DFT results

## Ba3ZrCr2O9 [P-3m1], neutral Ba vacancy (site 2 of 2), 30-atom cell, from the pure elements
DFT-r2SCAN results
remark: doubtful
formation energy: 7.88 eV

## Hf3 Mg1 Pd4 [P4/mmm], neutral Hf-on-Pd antisite, relative to the pure elements, supercell of 32 atoms
r2SCAN+rVV10 results
remark: doubtful: it includes the strain energy of another functional's geometry
formation energy: 2.28 eV

## In1 Pd1 Ti2 [P4/mmm], neutral interstitial C atom, relative to the pure elements, supercell of 32 atoms
PET-OMAD-S (machine-learned potential) results
formation energy: -1.11 eV

## Mo1 Nb2 P5 Ta2 [P-6m2], neutral Ta self-interstitial, relative to the pure elements, supercell of 30 atoms
N12 results
remark: doubtful: it includes the strain energy of another functional's geometry
formation energy: 6.10 eV

## Hf1 Nb1 Ni1 Si2 [C2/m], neutral Hf self-interstitial, relative to the pure elements, supercell of 30 atoms
DFT-HSE06 results
remark: doubtful: it includes the strain energy of another functional's geometry
formation energy: 5.17 eV

## Cd4 Hg1 S4 Se1 [Cm], neutral S vacancy (site 1 of 4), relative to the pure elements, supercell of 30 atoms
SG4 results
formation energy: 2.52 eV

## ordered AlP0.8Sb0.2 [I-4], neutral Al-on-Sb antisite, relative to the pure elements, supercell of 40 atoms
rMS-RPBEl results
remark: doubtful: it includes the strain energy of another functional's geometry
formation energy: 3.01 eV

## V3Cr2Al2 [R-3m], neutral Al-on-V antisite (next to 6 Al, 4 Cr and 4 V), 28-atom cell, from the pure elements
PET-OMat-S (machine-learned potential) results
formation energy: -0.02 eV

## ZnPVO5 [C2/c], neutral Zn vacancy, 32-atom cell, from the pure elements
r2SCAN+D3(BJ) results
formation energy: 1.17 eV

## AcOCl [P4/nmm], neutral Cl vacancy, 24-atom cell, from the pure elements
DFT-HSE06 results
remark: doubtful: it includes the strain energy of another functional's geometry
formation energy: 4.49 eV

## Au3 Cu1 Ga4 Sr2 [C222], neutral Cu self-interstitial, relative to the pure elements, supercell of 30 atoms
r2SCAN+SOC results
remark: doubtful: it includes the strain energy of another functional's geometry
formation energy: 0.98 eV